orthorhombic IrSbS (space group Pca2$_{1}$) by vdW-DF3-opt2 → formation energy per atom -0.5 eV/atom
TaAs (space group I41md) by DFT (PBE) → formation energy per atom -0.5 eV/atom
cubic MnCoRh$_{2}$ (space group Fm$\bar{3}$m) by DFT (r2SCAN) (remark: the magnetic order is undecided) → largest atomic magnetic moment 3.78 μB, saturation magnetization 0.14 T, magnitude of the spin polarisation P at the Fermi energy 71 %, lowest energy among non-FM spin configurations, referenced to FM -64.7 meV per magnetic atom
tetragonal ScFeC (space group P4$_{2}$/mmc) by DFT (r2SCAN) → net spin moment 0.0 Bohr magnetons per atom
monoclinic Li$_{2}$ZrBr$_{4}$Cl$_{2}$ (space group C2/m) by DFT (r2SCAN) → net spin moment 0.0 Bohr magnetons per atom
ThTe3 (space group P21/m) by rev-vdW-DF2 → net spin moment 0.0 Bohr magnetons per atom
tetragonal BaMoSi$_{2}$O$_{6}$ (space group I4/m) by r²SCAN+U → largest atomic magnetic moment 1.99 μB, saturation magnetization 0.00 T, lowest energy among non-FM spin configurations, referenced to FM -688 meV per magnetic atom
cubic double perovskite Rb₂NaBiF₆ by r²SCAN+rVV10 → formation energy per atom -2.9 eV/atom
Ti2SnB (space group R-3m) by DFT (r2SCAN) → formation energy per atom -0.5 eV/atom
orthorhombic RbCuHfS$_{3}$ (space group Cmcm) by DFT (r2SCAN) → formation energy per atom -1.5 eV/atom
LiCoVO4 (space group Imma) by r²SCAN+U → calculated electronic band gap 2.5 eV
orthorhombic K$_{2}$Mn$_{2}$FeS$_{4}$ (space group C222) by DFT (PBE) → formation energy per atom -0.9 eV/atom
monoclinic Li$_{2}$MoO$_{4}$ (lithium molybdate) (space group P2$_{1}$) by DFT (PBE) → formation energy per atom -2.2 eV/atom; vs lab value: Li2MoO4 (R-3): formation enthalpy -363.36 kcal/mol (298 K)
hexagonal MgCN$_{2}$ (magnesium cyanamide) (space group P6$_{3}$/mmc) by hybrid DFT (HSE06) → volume per atom 11 Å3/atom
C7H12N2Cl2 (space group Cmcm) by r²SCAN+D4 → volume per atom 10 Å3/atom
NiRuSb6 (space group C2/m) by DFT (r2SCAN) → net spin moment 0.0 Bohr magnetons per atom
cubic Cs$_{2}$O (cesium oxide) (space group Fd$\bar{3}$m) by DFT (PBE) → net spin moment 0.0 Bohr magnetons per atom
rhombohedral Cs$_{3}$CuO$_{3}$ (space group R3) by DFT (PBE) → formation energy per atom -0.9 eV/atom
trigonal IrTeBr (space group P$\bar{3}$m1) by r²SCAN+D4 → net spin moment 0.0 Bohr magnetons per atom
galaxite (manganese aluminate) by r²SCAN+U → volume per atom 10 Å3/atom
hexagonal MnCr$_{2}$S$_{4}$ (manganese thiochromite) (space group P6$_{3}$mc) by hybrid DFT (HSE06) → ρ 3.73 g/cm³
CsNaIBr (space group P4/nmm) by hybrid DFT (HSE06) → volume per atom 43 Å3/atom
CsAlPoTe (space group I212121) by HSEsol → volume per atom 40 Å3/atom
orthorhombic LiAlB$_{8}$ (space group Cmmm) by DFT (PBE) → ρ 2.07 g/cm³, decomposition energy ΔE$_{d}$ (compound minus competing phases) 327 meV atom⁻¹, cohesive energy (E$_{coh}$) 5.35 eV/atom, DOS(E$_{F}$) 0.17 per eV per atom